{"compound": "3C-SiC", "space_group": "F-43m", "system": "Pt on C's site, charge +2, no free-carrier scattering, 1e20 defects/cm³", "method": "HSE06 (partly with r2SCAN force constants) + T-matrix and Boltzmann transport", "remark": "the same calculation in r2SCAN missed its lab check on dopants that give free carriers; the defect's scattering is probably a little low; from a small supercell, whose images affect the defect strongly", "LTC at 300 K with the defect modelled solely by changes in interatomic force constants [W/(m K)]": 292}
{"compound": "rutile stannic oxide", "space_group": "P42/mnm, tetragonal", "system": "Si on the Sn site (Si_Sn), electrically neutral, 1x10^20 defects/cc", "method": "r2SCAN + T-matrix and Boltzmann transport", "remark": "this method missed its lab check", "lattice thermal conductivity perpendicular to the c axis at 300 K [W/(m K)]": 33.8, "lattice contribution to the thermal conductivity in the c direction at 300 K [W/(m K)]": 47.3}
{"compound": "C (carbon)", "space_group": "Fd-3m, cubic", "system": "substitutional W (W_C), charge state +1, 1 unpaired electron, free-carrier scattering neglected", "method": "HSE06 (partly with r2SCAN force constants) + T-matrix and Boltzmann transport", "remark": "the same calculation in r2SCAN missed its lab check on dopants that give free carriers; leaves out scattering by the defect's spin or reorientation; rough, as it's largely extrapolated to long waves; rough, as its electronic state depends on the k-points; the force constants are rough", "phonon heat conductivity for 1 × 10²¹ defects per cubic centimeter at 300 K [W/(m K)]": 65.5}
{"compound": "zincite (zinc(II) oxide)", "system": "F at an interstitial site (F_i), net charge -1 per defect, number density 1 x 10^20/cm^3, scattering by free charge carriers excluded", "method": "HSE06 (partly with r2SCAN force constants) + T-matrix and Boltzmann transport", "remark": "the same calculation in r2SCAN missed its lab check on dopants that give free carriers; the defect's scattering is probably a little low", "lattice thermal conductivity perpendicular to the c axis at 300 K [W/(m K)]": 41.9, "lattice contribution to the thermal conductivity in the c direction at 300 K [W/(m K)]": 43.3}